DFT results

Nb3C2S (P63/mmc); r²SCAN; absorption of a small sphere in water (400 to 700 nm): 17 μm²/μm³; absorption of a small sphere in water (700 to 1350 nm): 2.7 μm²/μm³
Sc$_{2}$Mg$_{2}$PtAuZn$_{2}$ (P-4m2); r²SCAN; absorption of a small sphere in water (400 to 700 nm): 26 μm²/μm³; absorption of a small sphere in water (700 to 1350 nm): 4.4 μm²/μm³
Zr$_{6}$RuAl$_{2}$ (P-62m); r²SCAN; absorption of a small sphere in water (400 to 700 nm): 13 μm²/μm³; absorption of a small sphere in water (700 to 1350 nm): 5.4 μm²/μm³
LaCu$_{2}$Al$_{2}$ (I4/mmm); r²SCAN; absorption of a small sphere in water (400 to 700 nm): 20 μm²/μm³; absorption of a small sphere in water (700 to 1350 nm): 6.4 μm²/μm³
YSc2Ga4 (I4/mmm); r²SCAN; absorption of a small sphere in water (400 to 700 nm): 17 μm²/μm³; absorption of a small sphere in water (700 to 1350 nm): 6.3 μm²/μm³
ScZrMnNi$_{3}$ (R3m); r²SCAN; absorption of a small sphere in water (400 to 700 nm): 14 μm²/μm³; absorption of a small sphere in water (700 to 1350 nm): 3.9 μm²/μm³
YNi$_{3}$Si$_{3}$ (I4/mmm); r²SCAN; absorption of a small sphere in water (400 to 700 nm): 17 μm²/μm³; absorption of a small sphere in water (700 to 1350 nm): 8.7 μm²/μm³
CaY$_{4}$Te$_{5}$ (I4/m); r2SCAN+rVV10; absorption of a small sphere in water (400 to 700 nm): 18 μm²/μm³; absorption of a small sphere in water (700 to 1350 nm): 26 μm²/μm³